Calculated properties

We ran rev-vdW-DF2 on Al(CH3) adsorbed on Al/Sc-terminated Al3Sc(111) precovered with 9.5 C per nm² (1.16 nm² cell) (remark: this method missed its lab check on clean surfaces; the surface itself rearranges; the layer rearranges into a higher form than its reference, and a lower one may exist; the layer has a lower arrangement that the search missed; may include a further rebuilding of the surface) and found that its formation energy (against Al(s), CH4(g) and H2(g)) is -0.79 eV and its change in adsorption energy from the clean surface (positive if weaker) is -0.85 eV.

We ran HISS on F interstitial in amorphous In-Ga-Zn-O (In:Ga:Zn = 1:3:2) (fluoride site in the -1 state, F–cation distances 2.04 Å (Ga) and 2.24 Å (In), EF at the CB edge, ref. ½F2) (remark: a learned potential made the glass; not checked against measurements; one site in one model) and found that its formation energy (charge -1) is -4.14 eV.